DFT (PBEsol) predicts that the (10-10) surface of CoPdSb2 [P-3m1] (10.3 Å film) has a calculated band gap E_g of 0.00 eV.
DFT (r2SCAN) predicts that Rb4ZnCdPbSn [Cm] has an atomic volume of 41.1 Å³/atom.
DFT (r2SCAN) predicts that a (100) slab of Y4ScSb5 [No. 87] (film thickness 19.1 Å) has a D(E) averaged from about 0.2 eV below to about 0.2 eV above E_F of 0.085 states/eV per atom.
hybrid DFT (HSE06) predicts that a (010) slab of Al5P4As [No. 8] (film thickness 3.9 Å) has a calculated E_g^dir of 3.075 eV.
MACE-MPA-0 (machine-learned potential) predicts that an iridium dopant on a selenium site (site 3 of 3) in zirconium triselenide [No. 11] (site fraction 1/24) (remark: doubtful: it includes the strain energy of another functional's geometry) has a ΔE_sub of 3.19 eV.
DFT-LDA gives an indium dopant on a zinc site in KZnSb [No. 187] (site fraction 1/8) (remark: doubtful) a M_tot per cell of 0.089 μ_B and a highest spin moment of any atom of 0.005 μ_B.
DFT (PBEsol) gives a neutral F vacancy (4-fold site) in CaF2 [P-62m] (54-atom cell) a M_tot per cell of 1 μ_B and a highest spin moment of any atom of 0.059 μ_B.
DFT (r2SCAN) predicts that the (101) surface of La5Ga4Al [P4/mmm] (10.9 Å film) has a vacuum work function of 3.18 eV.